Calculations on scandium tantalum carbide (ScTaC) (Pmmn, orthorhombic) with r2SCAN yield a magnetic moment per atom of 0.0 μB/atom.
With r2SCAN+rVV10, we obtain for cesium magnesium iodide (CsMgI3) (P6_3/mmc, hexagonal) a magnetic moment per atom of 0.0 μB/atom.
With r2SCAN+rVV10, we obtain for intermetallic Ba2NiZn (P6_3/mmc, hexagonal) a magnetic moment per atom of 0.0 μB/atom.
With r2SCAN, we obtain for strontium arsenide (Sr3As14) (P2_1/c, monoclinic) a magnetic moment per atom of 0.0 μB/atom.